Calculated properties

HSE06 predicts that P on Si's site next to a vacancy of Si in alpha-quartz SiO2 (space group P3221) (net spin 1 μB at charge 0 and 0 μB at charge -1, in a metastable form at charge 0) has an acceptor ionization energy (0/-1) of 2.07 eV and a (0/-1) CTL below the CBM of 5.75 eV. r2SCAN predicts that an O atom (bonded to 2 In and 2 Zn; 3.28 Å from the defect) at interstitial H (charge -1; as H on metal; nearest metals In at 1.8 Å, In at 2.7 Å, Zn at 2.8 Å, Zn at 2.9 Å and Zn at 3.5 Å) in amorphous multicomponent oxide with In, Ga and Zn cations in a mole ratio of 2:1:1 (remark: not checked against measurements; a learned potential made the glass; usually not the lowest form at this charge; without the cell's charged background, about 0.2 eV higher per unit of positive charge; with the core hole its sign may differ) has an initial-state O 1s binding energy relative to the average for oxygen in the defect-free film of -0.11 eV and an initial-state ΔBE(O 1s) vs. the same atom without the defect of 0.23 eV. RPBE on r2SCAN geometries predicts that Pt on Al's site in NbAl3 (space group I4/mmm) (the lowest of the inequivalent sites) (remark: not checked against measurements) has a Pt impurity formation energy, referenced to bulk Pt and bulk Al of -0.70 eV. rev-vdW-DF2 gives the reaction Ir(EtCp)(chd)* + O* → Ir(chd)* + cyclo[C(CH2CH3)(O)CHCHCHCH]* on Ir(211) (chd: 1,3-cyclohexadiene) (remark: this method missed its lab check; an adsorbate's ring lies on the surface, and has nearly left its metal; a much lower path may exist; only an estimate, as no saddle converged) an activation barrier with respect to the separately adsorbed reactants of 3.83 eV. r2SCAN ΔSCF on r2SCAN+rVV10 geometries gives an O atom (in C5MoO5; bonded to C, and to Ni of the surface; one of 2 alike) of reacted Mo(CO)6 (split into C5MoO5 (on Ni) and CO (on Ni)) on bare Ni(111) (coverage 1.20 per nm²) (remark: its lab check passed, but had no case like this; other products may be lower) a binding energy of the O 1s photoemission line (zero at the Fermi level, calibrated using one measured line) of 530.97 eV. PBEsol on HSE06 geometries predicts that the point defect Ni_{Zr} in monoclinic ZrO2 (space group P2_1/c, No. 14) (charge -1, spin 1/2, about C1 symmetry, nucleus: O with 1 Ni at 1.87 Å and 2 Zr at 2.06 to 2.14 Å, 1.87 Å from the atom with the most spin) has a ¹⁷O isotropic hyperfine coupling constant of -5.65 MHz, an anisotropic ¹⁷O hyperfine coupling constant b (A∥ = a + 2b) of 1.20 MHz, a ¹⁷O NQCC of -5.55 MHz and a site spin magnetisation (Voronoi-cell integration) of -0.005 electrons. vdW-DF2 predicts that adsorbed BF3 on bare Ti(0001) (coverage 0.84 per nm², reacted: split into BF2 (on Ti) and F (on Ti), 1 B-F bond opened) (remark: the same calculation in r2SCAN+rVV10 missed its lab check; other products may be lower) has a ΔE_ads, reactive, from the gas phase (exothermic < 0) of -2.33 eV. harmonic transition-state theory on rev-vdW-DF2 gives the dissociation of adsorbed CH3OH into adsorbed CH2OH and H on the Rh(111) surface precovered with 1.9 MeCp ligands per nm² (surface cell area 1.57 nm²) (remark: this method missed its lab check on clean surfaces' barriers; any barrier to entering the layer is left out) a log₁₀ of the reaction probability per gas-surface collision at 300 °C, without blocking by the layer of -3.4.